DFT results

| Compound | Case | Functional | Result |
|---|---|---|---|
| gas-phase oxidative addition Ru(chd)(CO)2 + PH3 → RuH(PH2)(chd)(CO)2 | chd: 1,3-cyclohexadiene | ωB97X-D3(BJ) | Hirshfeld charge of Ru in the first reactant 0.30 e; r(P-H) for the reacting bond of reactant 2 1.42 Å; Mayer's bond order for the reacting phosphorus-hydrogen bond in the second-listed reactant 0.98; net atomic charge of P in the second reactant from Hirshfeld analysis 0.02 e |
| gas-phase oxidative addition Ru(cymene) + H2S → RuH(cymene)(SH) | cymene: p-cymene | ωB97X-V | Hirshfeld charge of Ru in the first reactant 0.19 e |